Calculated properties

Within PBEsol, a neutral oxygen-site vacancy (V_O) in rutile-type IrO2 (supercell of 24 atoms) is found to have a mean radial shift ⟨Δr⟩ of the defect's first neighbours (negative if inward) of -0.133 Å and a maximum host-atom displacement of 0.209 Å.

Within PET-OMat-S (machine-learned potential), the (100) surface of Na4AgCl5 (Immm) (4.0 Å film) is found to have a surface energy per unit area of 0.19 J/m2.

Within PBE, the Bi2Se3(100) surface (Pnma) (d_slab = 11.7 Å) (remark: doubtful: it includes the strain energy of another functional's geometry) is found to have a surface energy per unit area of 0.03 J/m2.

Within PBE, a lanthanum substitutional on strontium (La_Sr) (12-fold site) in Ruddlesden–Popper O7Sr3Ti2 (I4/mmm) (1 out of 6) (remark: doubtful: the moment doesn't fit the electron count, so bands are partly filled on this k-mesh) is found to have a calculated largest energy gap near the Fermi level of 2.159 eV and a calculated energy gap between occupied and unoccupied states of 0.000 eV. In experiments on undoped O7Sr3Ti2 (layered perovskite, I4/mmm), the band gap is 3.2 eV.

the CaISbSr(110) surface (P4/mmm) (d_slab = 9.9 Å) was studied in PBE+D4, where its ionization energy equals 3.53 eV.

Within PBEsol, a ruthenium substitutional on niobium (Ru_Nb) in K2NbO6Ta (P4/mmm) (1 out of 4) is found to have a net spin magnetic moment per cell of 3 μB and a largest on-site spin moment of 1.730 μB.

Zn substituting for Au in AuCrO2 (R-3m) (14.3% Zn) was studied in PBE (remark: doubtful: the moment doesn't fit the electron count, so bands are partly filled on this k-mesh), where its net spin magnetic moment per cell equals 20.15 μB and its largest on-site spin moment equals 2.805 μB.

Within PBE, a sheet of GeSb2S2Te2 (R3m) (1 layer) (remark: doubtful) is found to have an electron affinity of 4.95 eV.

Within PBEsol, a neutral oxygen-site vacancy (V_O) (site 3 of 4) in Cd2Mg5O7 (C2/m) (42-site supercell, all Δμ = 0 relative to the elemental phases) is found to have an E_f of 5.26 eV.

the BGaSb2(11-20) surface (R3m) (d_slab = 6.0 Å) was studied in WC (remark: doubtful), where its D(E) averaged from about 0.2 eV below to about 0.2 eV above E_F equals 0.108 states/eV per atom.

MoNb2W (Cmmm) was studied in WC, where its D(E) averaged from about 0.2 eV below to about 0.2 eV above E_F equals 0.609 states/eV per atom and its Fermi velocity averaged over the Fermi surface equals 6.998 10⁵ m/s.

Within PBEsol, the Cs2F6Ge(110) surface (Fm-3m) (d_slab = 6.5 Å) is found to have an electron affinity of 1.83 eV.